Within PET-OMat-S (machine-learned potential), Co2Au6Ni (Fmmm) is found to have a polycrystalline shear modulus in the Voigt-Reuss-Hill approximation of 29.79 GPa, a Hill Young's modulus E$_H$ of 83.38 GPa, a polycrystalline Poisson's ratio ν (Hill average) of 0.399, a v$_L$ (polycrystal) of 3.338 km/s, a transverse acoustic velocity v$_T$ in polycrystalline form of 1.367 km/s and a Θ$_D$ (elastic) of 183.9 K.

Within DFT-PBEsol, AgCu$_4$Ga$_2$LiS$_8$ (Amm2, No. 38) is found to have a mean atomic volume of 18.5 A^3/atom.

BrClO$_2$Rb$_6$ (Cmmm, No. 65) was studied in DFT-PBEsol, where its Θ$_D$ (elastic) equals 169.4 K.

Within TASK, Al$_5$AsIn$_2$P$_6$ (R3m, No. 160) is found to have a strong-absorption onset (α = 10 μm⁻¹) of 3.832 eV, a reflectance R at λ = 589 nm of 22.11 %, an index of refraction at 589 nm of 2.775, a k at 589 nm of 0.000, an index of refraction at 193 nm of 2.317 and a k at 193 nm of 2.677.

Sc6C (P-31m) was studied in DFT (r2SCAN), where its density ρ equals 2.990 g cm⁻³, its a equals 5.758 Å, its c lattice constant equals 5.449 Å and its average distance from the Sc site to its first coordination shell equals 2.261 Å.

Cu$_3$Pd$_5$ (P4/mmm, No. 123) was studied in DFT-PBEsol, where its N(E) within ~0.2 eV of E$_F$ equals 1.123 states/eV per atom.

BaHSe$_2$Y (P4/mmm, No. 123) was studied in hybrid DFT (HSE06), where its computed minimum direct band gap equals 2.683 eV, its polycrystalline shear modulus in the Voigt-Reuss-Hill approximation equals 30.58 GPa, its Hill Young's modulus E$_H$ equals 76.33 GPa, its c$_{11}$ equals 129.2 GPa, its c$_{12}$ equals 30.42 GPa and its c$_{13}$ equals 13.81 GPa.

Ruddlesden-Popper Ba2ZrO4 (I4/mmm) (+3% uniaxial strain along [001], other dimensions held) was studied in PET-MAD-S 1.6 (machine-learned potential), where its elastic strain energy equals 8.253 meV/atom and its uniaxial tensile stress (negative in compression) equals 4.912 GPa.